monoclinic V₄Cr₃Fe (space group C2) by LDA (remark: doubtful: it includes the strain energy of another functional's geometry) -> enthalpy of mixing ΔH_mix from the Imma end members VCr and VFe -56.45 meV per atom